Calculated properties

Calculations on Hf1 O7 Si2 Sn1 (C2, monoclinic) with r2SCAN yield a second-order elastic constant C44 of 85.0 GPa, a second-order elastic constant C55 of 93.0 GPa, a second-order elastic constant C66 of 55.6 GPa, a second-order elastic constant C15 of -10.5 GPa, a second-order elastic constant C25 of 30.7 GPa and a second-order elastic constant C35 of 17.0 GPa.

With r2SCAN, we obtain for Cu2 Mg1 S3 Se1 Si1 (Cm, monoclinic) (at T = 600 K) an intragranular κ_lat along the a axis (grain size 100 nm) of 1.5 W/mK, an intragranular κ_lat along the b axis (grain size 100 nm) of 1.8 W/mK and a κ_L ∥ c (within one 100 nm grain) of 1.4 W/mK.

With r2SCAN, we obtain for Al1 Cd1 La3 S7 (P63, hexagonal) an average on-site force constant of La of 106 N/m, an average on-site force constant of Cd of 85 N/m, an average on-site force constant of Al of 207 N/m and an average on-site force constant of S of 106 N/m.

With r2SCAN+U, we obtain for Bi1 Co1 O6 Ru1 (P312, trigonal) (at T = 300 K) a median phonon mean free path for heat conduction of 14 nm, a median speed of heat-carrying phonons of 2.4 km s⁻¹ and a median heat-carrier lifetime of 6.7 ps.

With r2SCAN+rVV10, we obtain for Fe2 K3 Se4 (Pnma, orthorhombic) (at T = 300 K) a phononic part of the thermal conductivity for heat flow along the crystallographic a axis of 0.62 W/mK, a b-direction phonon thermal conductivity k_ph of 0.86 W/mK and a lattice thermal conductivity along [001] of 0.61 W/mK.

Calculations on LiEuPS4 (I41/acd) with r2SCAN yield a phonon cutoff frequency of 583 cm^-1, an average phonon frequency ⟨ω⟩ of 251 cm^-1, a θ_D (from mean phonon frequency) of 482 K, a width of the widest forbidden frequency range between phonon bands of 77 cm^-1, a ZPVE of 46.7 meV atom⁻¹ and a c_v at 298 K of 0.471 J/g·K.

Calculations on C2 Fe1 Mg1 O6 (P-1, triclinic) (at T = 300 K) with r2SCAN+U yield a median phonon mean free path for heat conduction of 16 nm, a median speed of heat-carrying phonons of 3.5 km s⁻¹ and a median heat-carrier lifetime of 4.5 ps.

Calculations on double perovskite Ca2GaNbO6 (at T = 600 K) with r2SCAN yield a phonon frequency below which 50% of the heat is carried of 88 cm^-1 and a phonon frequency below which 90% of the heat is carried of 278 cm^-1.